Task: estimate the r2SCAN result for ZnNi₃Fe₂ [P4/mmm, No. 123].
Answer: net magnetic moment μ 1.2 μB per atom

Q: What does r2SCAN+U give for CoNiMg₆O₈ [P4/mmm, No. 123]?
A: The net magnetic moment μ is 0.0 μB per atom.

Task: estimate the r2SCAN+rVV10 result for U₃LiRb₃S₈ [R3̄m, No. 166].
Answer: net magnetic moment μ 0.4 μB per atom

Task: estimate the r2SCAN result for NbCo2P [Pnma].
Answer: net magnetic moment μ 0.0 μB per atom